First-principles data

compound & case & theory & remark & initial-state O 1s core-level shift (CLS) from the mean O binding energy in the defect-free film [eV] & defect-induced initial-state shift in the O 1s binding energy of the same atom [eV] \\
\hline
amorphous InGaZnO$_4$ & O atom (bonded to 2 Ga and 1 Zn; 3.77 Å from the defect) at interstitial H (charge +1; as a hydroxyl; nearest metals In at 2.6 Å, In at 2.7 Å, Ga at 3.0 Å, Ga at 3.0 Å and Zn at 3.4 Å) & r2SCAN & not checked against measurements; a learned potential made the glass; without the cell's charged background, about 0.2 eV higher per unit of positive charge; with the core hole its sign may differ & 0.20 & -0.10 \\